First-principles data

- MoTe2 (#160): derived from AMSET without the carriers' screening of phonons (r2SCAN's bands fitted to HSE06's, with spin-orbit coupling), and from the phonons' Boltzmann equation (r2SCAN+rVV10) peak figure of merit with holes at 900 K for the lattice scaled from 300 K 0.924
- Zr3GeC (#63): r²SCAN formation energy -0.91 eV/atom
- SrZn7O8 (#156): HSE06 formation energy -1.64 eV/atom
- KTa3S6 (#189), (0001) facet: r²SCAN surface energy 0.26 J/m2
- Pr3GaSi3 (#44): r²SCAN (remark: 4f moments left out; the magnetic order is undecided) largest atomic moment 0.12 μB, magnetisation 0.05 T, size of the spin polarisation at Fermi level 13 %
- α-BiTaO4: r2SCAN+rVV10 largest acousto-optic figure of merit for longitudinal sound 10.10 10⁻¹⁵ s³/kg, largest Brillouin figure n⁷p²/ρv 445 10⁻⁹ m² s/kg, change of the mean refractive index with pressure 6.27 10⁻³ per GPa, largest stress-optic coefficient 10.71 per TPa
- LuSb3O6 (#148): HSE06 computed band gap 3.61 eV
- AgInSnS4 (#74): r²SCAN electronic permittivity by r2SCAN 7.45
- Hf2CSe MAX phase: G₀W₀@r2SCAN lifetime of electrons at 2 eV by G0W0 12.3 fs, inelastic mean free path of electrons at 2 eV by G0W0 6.2 nm, inelastic mean free path of electrons at 5 eV by G0W0 1.0 nm, lifetime of holes at 2 eV by G0W0 9.7 fs, inelastic mean free path of holes at 2 eV by G0W0 5.3 nm
- Mg3ZnS4 (I-42m), temperature: 300: Boltzmann equation in the hybrid HSE06 mean lattice thermal conductivity at 300 K by the Boltzmann equation in HSE06 16.25 W/(m K), lattice thermal conductivity in its worst direction at 300 K by the Boltzmann equation in HSE06 15.41 W/(m K), ratio of the best direction's lattice thermal conductivity to the worst's at 300 K by the Boltzmann equation in HSE06 1.08, mean width of the phonons, as a share of their frequency, at 300 K by the Boltzmann equation in HSE06 0.76 %, share of the lattice thermal conductivity that is tunnelling between modes at 300 K by the Boltzmann equation in HSE06 1.31 %
- AgBi3 (Imm2): r2SCAN, from the Fermi surface mean plasma frequency 5.85 eV
- Mg2InN (#194): r²SCAN density 4.35 g/cm³, energy above competing phases 55 meV/atom, cohesive energy 3.22 eV/atom, states at Fermi level 0.26 per eV per atom